DFT results

At the r2SCAN+rVV10//rev-vdW-DF2 level, the reaction Ru(Me-amd)2(CO)2(g) → Ru(s) + 1/2 C2H4(g) + 4 HCN(g) + 2 CO(g) + 3 CH4(g) (Me-amd: N,N'-dimethylacetamidinate) (remark: this method missed its lab check, putting depositions too far uphill) shows an electronic reaction energy of 6.87 eV, a reaction free energy with each gas at 1 bar (200 °C) of 0.18 eV, a reaction free energy with each gas at 1 bar (300 °C) of -1.05 eV and a reaction free energy with each gas at 1 bar (400 °C) of -2.27 eV. According to optB88-vdW//rev-vdW-DF2, the reaction Rh(CH2CHCHCH2)Cp(g) + 9 NH3(g) → Rh(s) + 9 HCN(g) + 29/2 H2(g) (remark: this method missed its lab check, putting depositions too far uphill) has an electronic reaction energy of 16.97 eV, a reaction free energy with each gas at 1 bar (200 °C) of 5.05 eV, a reaction free energy with each gas at 1 bar (300 °C) of 3.25 eV and a reaction free energy with each gas at 1 bar (400 °C) of 1.41 eV. At the rev-vdW-DF2 level, the reaction Mo(PhMe)2(g) + 6 CH3CH2OH(g) → Mo(s) + 6 CH3CHO(g) + 7 C2H4(g) (remark: this method missed its lab check, putting depositions too far uphill) shows an electronic reaction energy of 6.65 eV, a reaction free energy with each gas at 1 bar (200 °C) of 0.67 eV, a reaction free energy with each gas at 1 bar (300 °C) of -0.39 eV and a reaction free energy with each gas at 1 bar (400 °C) of -1.44 eV. At the rev-vdW-DF2 level, the reaction IrCp(CO)2(g) + 1/4 CH3OH(g) → Ir(s) + CpH(g) + 9/4 CO(g) (remark: this method missed its lab check, putting depositions too far uphill) shows an electronic reaction energy of 1.56 eV, a reaction free energy with each gas at 1 bar (200 °C) of 0.03 eV, a reaction free energy with each gas at 1 bar (300 °C) of -0.26 eV and a reaction free energy with each gas at 1 bar (400 °C) of -0.54 eV.